Simulation summary

extra O atom at an interstitial site near the amorphous HfO<sub>2</sub>/amorphous Al<sub>2</sub>O<sub>3</sub> interface, a-HfO<sub>2</sub> side, 1.8 Å from interface 1, nearest neighbors 2 Al and 1 O (q = +2), 4 Al (q = -2)
functional: r2SCAN meta-GGA
remark: one site in one model; a metastable level in HSE06; the glass itself may hold the carrier; the defect moves or rebonds away from this site; its depth differs with its charge; the same calculation in HSE06 missed its lab check
defect level (+2/+1) above E<sub>V</sub> of a-HfO<sub>2</sub>: 0.02 eV